Calculations on S diffusion along the Σ5 (310)[001] symmetric tilt grain boundary in fcc Ir with DFT (r2SCAN) (remark: this method missed its lab check) yield an Em^[001] (S interstitial/interstitialcy) of 1.33 eV and an Em^[1-30] (S interstitial/interstitialcy) of 1.30 eV.